First-principles data

1. InSb (F-43m) with As replacing 3.12% of the Sb atoms (4.5×10²⁰ cm⁻³), periodic array of neutral dopants, at the undoped r2SCAN+rVV10 lattice, no spin-orbit coupling: r²SCAN (remark: not checked against measurements) shift of the valence band edge on doping (aligned at the host's cores) -0.017 eV, spectral weight kept by the valence band edge 99 %, share of the valence band edge on As 1.3 %, shift of the conduction band edge on doping (aligned at the host's cores) -0.084 eV, spectral weight kept by the conduction band edge 96 %, share of the conduction band edge on As 1.8 %
2. anatase TiO2 (I41/amd) doped with Hf on 1.56% of the Ti sites (4.6×10²⁰ cm⁻³), periodic array of neutral dopants, at the undoped r2SCAN lattice, no spin-orbit coupling: TASK on r2SCAN geometries (remark: not checked against measurements) shift of the valence band edge on doping (aligned at the host's cores) -0.004 eV, spectral weight kept by the valence band edge 100 %, share of the valence band edge on Hf 0.1 %, shift of the conduction band edge on doping (aligned at the host's cores) 0.015 eV, spectral weight kept by the conduction band edge 99 %, share of the conduction band edge on Hf 0.2 %
3. GaSb (F-43m) with Se replacing 1.56% of the Sb atoms (2.7×10²⁰ cm⁻³), periodic array of neutral dopants, at the undoped r2SCAN+rVV10 lattice, no spin-orbit coupling: r²SCAN (remark: not checked against measurements) shift of the valence band edge on doping (aligned at the host's cores) -0.037 eV, spectral weight kept by the valence band edge 98 %, share of the valence band edge on Se 0.5 %, shift of the conduction band edge on doping (aligned at the host's cores) -0.240 eV, spectral weight kept by the conduction band edge 50 %, share of the conduction band edge on Se 3.9 %
4. 4H-SiC (P63mc) doped with thallium to 1.3×10²¹ cm⁻³ (2.78% of the carbon sites), periodic array of neutral dopants, site beside 4 Si (hexagonal), at the undoped r2SCAN lattice, site symmetry 3m, no spin-orbit coupling: TASK on r2SCAN geometries (remark: not checked against measurements; another form is close in energy, and other methods may prefer it) shift of the valence band edge on doping (aligned at the host's cores) -0.183 eV, spectral weight kept by the valence band edge 81 %, share of the valence band edge on Tl 0.7 %, spin splitting of the valence band edge (minority minus majority) 0.008 eV, shift of the conduction band edge on doping (aligned at the host's cores) -0.005 eV, spectral weight kept by the conduction band edge 85 %
5. γ-InSe (R3m) with P on 2% of the Se sites (3.4×10²⁰ cm⁻³), bulk layered crystal, periodic array of neutral dopants, site beside 3 In (in its layer's lower half, along z), at the undoped r2SCAN+rVV10 lattice, site symmetry 3m, no spin-orbit coupling: r2SCAN on r2SCAN+rVV10 geometries (remark: not checked against measurements; another form is close in energy, and other methods may prefer it) shift of the valence band edge on doping (aligned at the host's cores) 0.090 eV, spectral weight kept by the valence band edge 92 %, share of the valence band edge on P 6.5 %, shift of the conduction band edge on doping (aligned at the host's cores) 0.037 eV, spectral weight kept by the conduction band edge 99 %, share of the conduction band edge on P 0.8 %
6. 2H-MoSe2 (P63/mmc) with P on 1% of the Se sites (3.2×10²⁰ cm⁻³), bulk layered crystal, periodic array of neutral dopants, at the undoped r2SCAN+rVV10 lattice, no spin-orbit coupling: r2SCAN on r2SCAN+rVV10 geometries (remark: not checked against measurements) shift of the valence band edge on doping (aligned at the host's cores) 0.062 eV, spectral weight kept by the valence band edge 91 %, share of the valence band edge on P 3.4 %, shift of the conduction band edge on doping (aligned at the host's cores) 0.015 eV, spectral weight kept by the conduction band edge 99 %, share of the conduction band edge on P 0.1 %
7. 2H-WSe2 (P63/mmc) with a substitutional Te_Se density of 6.7×10²⁰ cm⁻³ (2.08% of the Se sublattice), bulk layered crystal, periodic array of neutral dopants, at the undoped r2SCAN+rVV10 lattice, no spin-orbit coupling: r2SCAN on r2SCAN+rVV10 geometries (remark: not checked against measurements) shift of the valence band edge on doping (aligned at the host's cores) 0.002 eV, spectral weight kept by the valence band edge 100 %, share of the valence band edge on Te 0.6 %, shift of the conduction band edge on doping (aligned at the host's cores) -0.013 eV, spectral weight kept by the conduction band edge 99 %, share of the conduction band edge on Te 1.4 %
8. hydrogen-doped GeO2 in the rutile (P42/mnm) structure (H on 3.12% of O sites, 2.2×10²¹ H atoms per cm³), periodic array of neutral dopants, at the undoped r2SCAN lattice, no spin-orbit coupling: HSE06 on r2SCAN geometries (remark: not checked against measurements; dopant states pin the Fermi level, so the carrier count is an estimate) shift of the valence band edge on doping (aligned at the host's cores) -0.101 eV, spectral weight kept by the valence band edge 94 %, share of the valence band edge on H 0.0 %, shift of the conduction band edge on doping (aligned at the host's cores) 0.230 eV, spectral weight kept by the conduction band edge 93 %, share of the conduction band edge on H 2.1 %
9. CdTe (F-43m) with Li on 3.12% of the Cd sites (4.5×10²⁰ cm⁻³), periodic array of neutral dopants, at the undoped r2SCAN+rVV10 lattice, no spin-orbit coupling: LAK on r2SCAN geometries (remark: not checked against measurements) shift of the valence band edge on doping (aligned at the host's cores) 0.030 eV, spectral weight kept by the valence band edge 99 %, share of the valence band edge on Li 0.2 %, shift of the conduction band edge on doping (aligned at the host's cores) 0.086 eV, spectral weight kept by the conduction band edge 98 %, share of the conduction band edge on Li 0.3 %
10. AlSb (F-43m) with Se replacing 3.12% of the Sb atoms (5.4×10²⁰ cm⁻³), periodic array of neutral dopants, at the undoped r2SCAN+rVV10 lattice, no spin-orbit coupling: TASK on r2SCAN geometries (remark: not checked against measurements; its carriers are neither clearly free nor bound) shift of the valence band edge on doping (aligned at the host's cores) -0.057 eV, spectral weight kept by the valence band edge 97 %, share of the valence band edge on Se 0.7 %
11. anatase TiO2 (I41/amd) doped with W on 3.12% of the Ti sites (9.1×10²⁰ cm⁻³), periodic array of neutral dopants, at the undoped r2SCAN lattice, no spin-orbit coupling: r²SCAN (remark: not checked against measurements) shift of the valence band edge on doping (aligned at the host's cores) -0.087 eV, spectral weight kept by the valence band edge 98 %, share of the valence band edge on W 0.1 %, shift of the conduction band edge on doping (aligned at the host's cores) -0.016 eV, spectral weight kept by the conduction band edge 95 %, share of the conduction band edge on W 6.2 %
12. Cl-substituted γ-InSe (R3m, 2% Cl on the Se site, 3.4×10²⁰ cm⁻³), bulk layered crystal, periodic array of neutral dopants, site beside 3 In (in its layer's upper half, along z), at the undoped r2SCAN+rVV10 lattice, no spin-orbit coupling: TASK on r2SCAN+rVV10 geometries (remark: not checked against measurements) shift of the valence band edge on doping (aligned at the host's cores) -0.037 eV, spectral weight kept by the valence band edge 98 %, share of the valence band edge on Cl 0.3 %, shift of the conduction band edge on doping (aligned at the host's cores) -0.067 eV, spectral weight kept by the conduction band edge 97 %, share of the conduction band edge on Cl 1.2 %